{"compound": "Hg7Cd5", "space_group": "C2/m", "method": "r2SCAN", "magnetic moment per atom [μB per atom]": 0.00}